silver antimonate (AgSbO3) in Pnn2, #34 (element: Ag, temperature: 600, vacancies: 0) was studied in PET-MAD corrected by r2SCAN, by classical dynamics, where its log tracer diffusion coefficient of Ag (or its upper limit) at 600 K in the perfect crystal equals -5.06 log₁₀ of cm²/s, its log10 of Ag's ionic conductivity (or its upper limit) at 600 K in the perfect crystal, in dynamics under a potential corrected by DFT equals -0.10 S/cm and its activation energy of Ag's diffusion in the perfect crystal, in dynamics under a potential corrected by DFT equals 0.11 eV.